Calculations on tetragonal NbCo2Si2 (No. 139) (at the lattice parameters of Co2HfSi2) with LDA yield a theoretical band gap of 0.00 eV. Calculations on orthorhombic Sn2Zn2SSe2Te (No. 25) with MS-B86bl yield a theoretical band gap of 0.00 eV. With r²SCAN, we obtain for rhombohedral Al3GaBAs5 (No. 160) ((0001) in-plane biaxial strain of -2.25%, no out-of-plane cell relaxation) a lowest optical phonon at the zone centre (negative if imaginary) of 50.62 cm⁻¹. Calculations on NaLiCu2Br4 (I222) with LDA (remark: doubtful: it includes the strain energy of another functional's geometry) yield a formation energy of -1.00 eV/atom.